Calculations on the complex formed by Na on the Zn site and Ag on the Zn site in zinc-blende ZnS [F-43m] with HSE06 (remark: the host may rearrange around Ag_Zn–Na_Zn(+1); shallow levels aren't counted) yield a most positive stable net charge of 1 e.